clean Al(100) surface after uptake of 6.3 S atoms/nm², 1.27 nm² cell by RPBE//r2SCAN+rVV10 (remark: a rebuilt layer, which a real surface needn't reach; r2SCAN+rVV10 missed its lab check on level shifts) → work function Φ 4.67 eV, ΔΦ relative to the unmodified surface 0.43 eV
trigonal Pd₂Al₃ in No. 164, substrate-free layer, 1.48 nm thick, parallel to the (112̄0) plane, 7 atomic layers by PBEsol on rescaled r2SCAN geometries (remark: this method missed its lab check on elements' work functions) → work function 4.77 eV
cubic cobalt monosilicide in No. 198, substrate-free layer, 0.76 nm thick, parallel to the (111) plane, 12 atomic layers, unlike faces with the top one Co-terminated and cut 0.71 Å above the next Si layer, with 3 H atoms/nm² adsorbed in an ordered layer on the top face by r2SCAN (remark: this method missed its lab check on elements' work functions; magnetic here, unlike the bulk, perhaps spuriously) → (Φ_top + Φ_bottom)/2 4.83 eV
hexagonal molybdenum phosphide in No. 187, substrate-free layer, 1.13 nm thick, parallel to the (112̄0) plane, 7 atomic layers, with 5.6 N atoms/nm² adsorbed in an ordered layer on the top face by RPBE on rescaled r2SCAN geometries (remark: this method missed its lab check on elements' work functions) → (Φ_top + Φ_bottom)/2 4.72 eV
Nb3Al in Pm-3n, free-standing 0.2 nm thick (100) film, 1 atomic layer, both faces Al/Nb-terminated by RPBE on rescaled r2SCAN geometries (remark: this method missed its lab check on elements' work functions) → work function 4.01 eV
trigonal Pt₂Al₃ in No. 164, substrate-free layer, 1.06 nm thick, parallel to the (011̄2) plane, 15 atomic layers by r2SCAN (remark: this method missed its lab check on elements' work functions) → work function 4.71 eV
W2N in I41/amd, free-standing 0.75 nm thick (101) film, 12 atomic layers, both faces W-terminated and cut 0.94 Å above the next N/W layer by r2SCAN (remark: this method missed its lab check on elements' work functions; magnetic here, unlike the bulk, perhaps spuriously) → work function 4.56 eV
clean Ag(111) surface after uptake of 3.5 S atoms/nm², 0.86 nm² cell by rev-vdW-DF2//r2SCAN+rVV10 (remark: r2SCAN+rVV10 missed its lab check on level shifts) → work function Φ 5.74 eV, ΔΦ relative to the unmodified surface 1.01 eV
C54-TiSi₂(001), restructured from the clean surface, after adsorbing 7.7 Br per nm², 1.57 nm² cell by r2SCAN+rVV10 (remark: a rebuilt layer, which a real surface needn't reach) → work function Φ 5.40 eV, ΔΦ relative to the unmodified surface 0.90 eV
clean Rh(100) surface after uptake of 10.5 H atoms/nm², 1.15 nm² cell by rev-vdW-DF2//r2SCAN+rVV10 (remark: r2SCAN+rVV10 missed its lab check on level shifts; r2SCAN+rVV10's magnetism here may be an artefact) → work function Φ 5.72 eV, ΔΦ relative to the unmodified surface 0.34 eV
initially bare (100) surface of NbN after replacing 1.3 N per nm² with 3 F each, 0.78 nm² cell by RPBE//r2SCAN+rVV10 → work function Φ 4.86 eV, ΔΦ relative to the unmodified surface 1.86 eV
clean Ru(101̄0) surface after uptake of 13.1 S atoms/nm², 0.92 nm² cell by r2SCAN+rVV10 (remark: a rebuilt layer, which a real surface needn't reach; r2SCAN+rVV10's magnetism here may be an artefact; this method missed its lab check on level shifts) → work function Φ 5.40 eV, ΔΦ relative to the unmodified surface 0.54 eV
H-adsorbed cubic TaN(100) (θ = 2.6 H/nm², initially adsorbate-free surface), 0.77 nm² cell by r2SCAN+rVV10 (remark: r2SCAN+rVV10's magnetism here may be an artefact; the starting surface has a lower form) → work function Φ 4.05 eV, ΔΦ relative to the unmodified surface 0.93 eV
clean Au(100) surface after uptake of 3.0 Cl atoms/nm², 1.34 nm² cell by r2SCAN+rVV10 (remark: this method missed its lab check on level shifts) → work function Φ 5.84 eV, ΔΦ relative to the unmodified surface 0.71 eV
Al(CH₃) adlayer on the Al/Cu-terminated (101) surface of θ-CuAl₂, 1.41 nm² cell by rev-vdW-DF2 → work function of the adsorbate-covered surface at 0.7 per nm² 4.53 eV, mean Bader partial charge summed over each adsorbate, at 0.7 adsorbates per square nanometer 0.45 e, work function of the adsorbate-covered surface at 4.3 per nm² 4.50 eV, mean Bader partial charge summed over each adsorbate, at 4.3 adsorbates per square nanometer 0.38 e, work function of the adsorbate-covered surface at 5.7 per nm² 4.54 eV, mean Bader partial charge summed over each adsorbate, at 5.7 adsorbates per square nanometer 0.39 e
initially bare Nb(110), after adsorbing 1.1 I per nm², 0.92 nm² cell by r2SCAN+rVV10 (remark: this method missed its lab check on level shifts) → work function Φ 4.42 eV, ΔΦ relative to the unmodified surface -0.27 eV